Calculated properties

With r²SCAN+rVV10, we obtain for a surface O atom (bonded to 3 Zn, and to Ga of the adsorbate; level with the adsorbate-free surface's top heavy atom) beside the adsorbed product of the step O-H* + GaMe3 → O-GaMe2* + CH4 on hydroxylated wurtzite ZnO(0001), with 5.6 bridging OH per nm² (coverage 0.92 per nm²) (remark: the slab has an unscreened polarization field; the product may have lower forms) a shortest bond length O-Zn of 2.03 Å, a longest bond length O-Zn of 2.23 Å and a bond length O-Ga (to the adsorbate) of 1.89 Å.